DFT results

ordered ReS₁.₅Se₀.₅ [P3m1, #156], under 1.5 GPa; LDA; density of states within about 0.2 eV of the Fermi level: 0.874 states/eV per atom
Fe₂CoNi [P2/m, #10]; LDA; density of states within about 0.2 eV of the Fermi level: 1.491 states/eV per atom; mean Fermi velocity: 2.256 10⁵ m/s; spin polarisation near the Fermi level: 10.28 %; largest spin moment on one atom: 1.899 μB
ordered NbAs₀.₂₅P₀.₇₅ [C2, #5]; PBE (remark: doubtful); density of states within about 0.2 eV of the Fermi level: 0.117 states/eV per atom
GeSSe [P3m1, #156]; PBE; density of states within about 0.2 eV of the Fermi level: 0.185 states/eV per atom
ordered FeSe₀.₅S₀.₅ [P6̄m2, #187], cell parameters taken from Ti₂SeS; PBEsol; density of states within about 0.2 eV of the Fermi level: 1.155 states/eV per atom; mean Fermi velocity: 2.284 10⁵ m/s; spin polarisation near the Fermi level: -22.33 %; largest spin moment on one atom: 2.722 μB
ordered W₀.₅Mo₀.₅Co₃ [P6̄m2, #187]; RPBE; density of states within about 0.2 eV of the Fermi level: 0.771 states/eV per atom; spin polarisation near the Fermi level: -8.83 %; largest spin moment on one atom: 0.356 μB
PdNi₃ [Cmmm, #65], -3.6% biaxial strain in (100), no Poisson relaxation; PBEsol; density of states within about 0.2 eV of the Fermi level: 1.532 states/eV per atom; spin polarisation near the Fermi level: -74.89 %; largest spin moment on one atom: 0.699 μB; energy relative to the unstrained cell: 53.22 meV/atom; mean in-plane stress, positive in tension: -22.27 GPa
WC-type NbN, biaxially strained by -2.4% in the (101̄0) plane; WC; density of states within about 0.2 eV of the Fermi level: 0.122 states/eV per atom
Nb2AsP [Imm2], -0.8% biaxial strain in the (001) plane; vdW-DF-C09; density of states within about 0.2 eV of the Fermi level: 0.189 states/eV per atom; energy relative to the unstrained cell: 2.244 meV/atom; mean in-plane stress, positive in tension: -2.717 GPa
Mo₄N₃ [I4/mmm, #139], under 4 GPa; PBE; density of states within about 0.2 eV of the Fermi level: 0.915 states/eV per atom
TaSi₄C₅ [R3m, #160]; WC; density of states within about 0.2 eV of the Fermi level: 0.273 states/eV per atom
VHfTa2Si2 [Amm2], at 6 GPa; PBEsol; density of states within about 0.2 eV of the Fermi level: 0.709 states/eV per atom
MnSnSe₃ [R3, #146], magnetic ordering: ferromagnetic; RPBE; density of states within about 0.2 eV of the Fermi level: 0.409 states/eV per atom; spin polarisation near the Fermi level: 12.34 %; largest spin moment on one atom: 3.930 μB
CdSnS₂ [P4mm, #99], under 0.5 GPa; LDA (remark: doubtful); density of states within about 0.2 eV of the Fermi level: 0.231 states/eV per atom
SnTaS2Te2, sheet; r2SCAN; density of states within about 0.2 eV of the Fermi level: 0.310 states/eV per atom
V₃MoO₆ [R3, #146], -1.2% uniaxial strain parallel to [0001]; PBE (remark: doubtful); density of states within about 0.2 eV of the Fermi level: 0.404 states/eV per atom; spin polarisation near the Fermi level: 73.68 %; largest spin moment on one atom: 1.300 μB; energy relative to the unstrained cell: 0.976 meV/atom; uniaxial stress, positive in tension: -2.270 GPa